Simulation summary

| Crystal | Space group | Functional | Real part of the dielectric function at 633 nm | Imaginary part of the dielectric function at 633 nm |
|---|---|---|---|---|
| ScCu4P2 | R-3m | r²SCAN | 3.3 | 20 |
| Hf-Zn-Ga compound Hf4ZnGa11 | P4mm | r²SCAN | 9.3 | 37 |
| Mo-Rh-Pt compound MoRh4Pt4 | I4/mmm | r²SCAN | -26 | 42 |
| Ca-Pd-Sn compound Ca2Pd6Sn | C2/m | r²SCAN | -5.8 | 16 |
| Ca2La4As3N2 | I4/mmm | r2SCAN+rVV10 | 9.9 | 5.3 |
| Mg-In compound Mg5In6 | P-1 | r²SCAN | -18 | 19 |
| Pd-Pt-Ga compound PdPtGa2 | P21 | r²SCAN | 8.6 | 22 |
| Ta-Cu-Ga compound TaCuGa | Amm2 | r²SCAN | -3.2 | 22 |
| GaBaSbF | P4/nmm | r2SCAN+rVV10 | 10 | 8.9 |
| VMo14Cr | P4/mmm | r²SCAN | 0.58 | 32 |
| Y-Sc-Ir compound Y3Sc4Ir4 | Immm | r²SCAN | 0.66 | 16 |
| NiSnTe (nickel tin telluride) | Pmn21 | r²SCAN | 0.79 | 39 |
| Au-Ga compound Au8Ga | I4/mmm | r²SCAN | -13 | 5.6 |
| Y2InGe (yttrium indium germanide) | P21/m | r²SCAN | 5.7 | 12 |
| LaEuH5 (lanthanum europium hydride) | I41md | r²SCAN | 5.4 | 2.2 |
| Y5P4Se | C2/m | r²SCAN | 10 | 5.7 |
| Lu-Ag compound LuAg4 | I4/m | r²SCAN | -9.0 | 24 |
| Zr-Ga-Al compound Zr2Ga3Al3 | Pmmm | r²SCAN | -2.4 | 14 |
| Sr4SbP2 | I-42d | r2SCAN+rVV10 | 5.8 | 0.23 |
| YPd3Zn2 | P6/mmm | r²SCAN | -4.6 | 17 |
| YFeC | Imma | r²SCAN | 2.5 | 13 |
| filled β-Mn-type Pd2Mo3N | - | r²SCAN | -3.3 | 44 |
| Sc2IrSi3 | Cm | r²SCAN | -0.46 | 25 |
| W-Os compound WOs3 | P63/mmc | r²SCAN | 6.3 | 19 |